When Y2NiN2 (space group I4/mmm) is calculated with r²SCAN, the electric field gradient V_zz at N is 1.33 ×10²¹ V/m², the η of the EFG at N is 0.00, the modulus of the nitrogen nuclear quadrupole coupling e²Qq/h is 0.659 MHz and the maximum nitrogen nuclear quadrupole resonance (NQR) frequency is 0.494 MHz.